Simulation summary

When Tl2AcSbTe4 [No. 10] is calculated with r²SCAN+rVV10, the nearest-neighbour Sb–Te distance is 3.13 Å, the nearest-neighbour Ac–Te distance is 3.29 Å and the nearest-neighbour Tl–Te distance is 3.38 Å.
When Sr3Ge3Si [No. 12] is calculated with r2SCAN meta-GGA, the nearest-neighbour Ge–Si distance is 2.48 Å, the Ge–Ge nearest-neighbor distance is 2.62 Å and the nearest-neighbour Sr–Ge distance is 3.04 Å.
When the Ti-Nb-Rh compound Ti5NbRh4 [No. 123] is calculated with r2SCAN meta-GGA, the nearest-neighbour Ti–Rh distance is 2.65 Å and the nearest-neighbour Ti–Nb distance is 2.77 Å.
We ran r²SCAN+rVV10 on KSrGeCl5 [No. 15] and found that its nearest-neighbour Ge–Cl distance is 2.37 Å, its nearest-neighbour Sr–Cl distance is 2.80 Å and its nearest-neighbour K–Cl distance is 3.04 Å.
We ran r2SCAN meta-GGA on the thallium lanthanum scandium oxide TlLa2ScO6 [No. 14] and found that its nearest-neighbour Sc–O distance is 2.09 Å, its nearest-neighbour Tl–O distance is 2.26 Å and its nearest-neighbour La–O distance is 2.37 Å.
We ran r2SCAN meta-GGA on Pu2Si2O7 [No. 12] and found that its nearest-neighbour Si–O distance is 1.63 Å and its nearest-neighbour Pu–O distance is 2.35 Å.
We ran r2SCAN meta-GGA on the Sr-Rh-Au-Sn compound Sr2RhAu3Sn4 [No. 115] and found that its nearest-neighbour Au–Sn distance is 2.68 Å, its nearest-neighbour Rh–Sn distance is 2.68 Å and its nearest-neighbour Sr–Au distance is 3.55 Å.
We ran r²SCAN+U on Ra2MoF8 [C2/m] and found that its nearest-neighbour Mo–F distance is 1.92 Å and its nearest-neighbour Ra–F distance is 2.65 Å.
When Tl3NpF7 [Cm] is calculated with r2SCAN meta-GGA, the nearest-neighbour Np–F distance is 2.18 Å and the nearest-neighbour Tl–F distance is 2.50 Å.
We ran r²SCAN+rVV10 on C14H6Br2O2 [P-1] and found that its nearest-neighbour C–H distance is 1.08 Å, its nearest-neighbour C–O distance is 1.22 Å, its C–C nearest-neighbor distance is 1.38 Å and its nearest-neighbour C–Br distance is 1.89 Å.
When the Mn-Ni compound Mn5Ni [No. 38] is calculated with r2SCAN meta-GGA, the Mn–Mn nearest-neighbor distance is 2.51 Å and the nearest-neighbour Mn–Ni distance is 2.59 Å.
We ran r2SCAN meta-GGA on Mg2Pd4Cu3 [C2/m] and found that its Cu–Cu nearest-neighbor distance is 2.49 Å, its nearest-neighbour Pd–Cu distance is 2.61 Å and its nearest-neighbour Mg–Pd distance is 2.65 Å.
When beta-NbPt3 is calculated with r2SCAN meta-GGA, the nearest-neighbour Nb–Pt distance is 2.73 Å and the Pt–Pt nearest-neighbor distance is 2.77 Å.
When the Ti-Cr-Rh compound Ti4CrRh3 [No. 123] is calculated with r2SCAN meta-GGA, the nearest-neighbour Ti–Cr distance is 2.62 Å and the nearest-neighbour Ti–Rh distance is 2.64 Å.
When the cerium protactinium selenide CePaSe4 [No. 123] is calculated with r²SCAN+rVV10, the nearest-neighbour Pa–Se distance is 2.92 Å and the nearest-neighbour Ce–Se distance is 3.02 Å.
When the lanthanum yttrium aluminum carbide LaY2AlC [No. 123] is calculated with r2SCAN meta-GGA, the nearest-neighbour Y–C distance is 2.47 Å, the nearest-neighbour La–C distance is 2.58 Å and the nearest-neighbour La–Al distance is 3.49 Å.
We ran r²SCAN+rVV10 on the cesium silver oxide Cs3AgO2 [No. 58] and found that its nearest-neighbour Ag–O distance is 2.02 Å and its nearest-neighbour Cs–O distance is 2.85 Å.
When the Mg-Zr-Al compound MgZr3Al [No. 63] is calculated with r2SCAN meta-GGA, the nearest-neighbour Mg–Al distance is 2.82 Å, the nearest-neighbour Zr–Al distance is 2.85 Å and the Zr–Zr nearest-neighbor distance is 2.91 Å.
We ran r2SCAN meta-GGA on the Y-Pt-Au compound YPt4Au8 [No. 139] and found that its nearest-neighbour Pt–Au distance is 2.71 Å and its nearest-neighbour Y–Au distance is 2.99 Å.
When PaNI [R-3m] is calculated with r²SCAN+rVV10, the nearest-neighbour Pa–N distance is 2.24 Å and the nearest-neighbour Pa–I distance is 3.25 Å.
When CdSbI [No. 11] is calculated with r²SCAN+rVV10, the nearest-neighbour Cd–Sb distance is 2.77 Å and the nearest-neighbour Cd–I distance is 2.83 Å.
We ran r²SCAN+rVV10 on the cesium rubidium lithium iodide CsRbLiI3 [No. 63] and found that its nearest-neighbour Li–I distance is 2.74 Å, its nearest-neighbour Rb–I distance is 3.73 Å and its nearest-neighbour Cs–I distance is 3.81 Å.
We ran r²SCAN+rVV10 on the silver tin telluride Ag2Sn2Te3 [No. 14] and found that its nearest-neighbour Ag–Te distance is 2.77 Å and its nearest-neighbour Sn–Te distance is 3.02 Å.
When Cs(NH3)OH [No. 12] is calculated with r²SCAN+rVV10, the nearest-neighbour O–H distance is 0.97 Å, the nearest-neighbour N–H distance is 1.03 Å and the nearest-neighbour Cs–O distance is 2.98 Å.
We ran r²SCAN+rVV10 on the potassium zinc chloride K2ZnCl4 [No. 62] and found that its nearest-neighbour Zn–Cl distance is 2.23 Å and its nearest-neighbour K–Cl distance is 3.08 Å.
We ran r²SCAN+rVV10 on the chromium telluride CrTe2 [No. 12] and found that its nearest-neighbour Cr–Te distance is 2.68 Å.
We ran r²SCAN+U on Co2CrV3(PO4)6 [No. 1] and found that its nearest-neighbour P–O distance is 1.50 Å, its nearest-neighbour V–O distance is 1.85 Å, its nearest-neighbour Cr–O distance is 1.92 Å and its nearest-neighbour Co–O distance is 2.12 Å.
We ran r2SCAN meta-GGA on the Sc-Ni-Ru compound Sc3Ni2Ru [No. 123] and found that its nearest-neighbour Sc–Ni distance is 2.71 Å and its nearest-neighbour Sc–Ru distance is 2.74 Å.
When Ce3SiN5 [No. 140] is calculated with r2SCAN meta-GGA, the nearest-neighbour Si–N distance is 1.74 Å and the nearest-neighbour Ce–N distance is 2.31 Å.
When the strontium nickel antimonide SrNi4Sb2 [No. 166] is calculated with r2SCAN meta-GGA, the Ni–Ni nearest-neighbor distance is 2.42 Å, the nearest-neighbour Ni–Sb distance is 2.51 Å and the nearest-neighbour Sr–Sb distance is 3.29 Å.
When the Sc-Mg-Co-Pt compound ScMgCoPt [No. 216] is calculated with r2SCAN meta-GGA, the nearest-neighbour Mg–Co distance is 2.74 Å and the nearest-neighbour Sc–Pt distance is 2.74 Å.
When Te2S3Cl [P-1] is calculated with r²SCAN+rVV10, the S–S nearest-neighbor distance is 2.10 Å, the nearest-neighbour Te–S distance is 2.44 Å and the nearest-neighbour Te–Cl distance is 2.75 Å.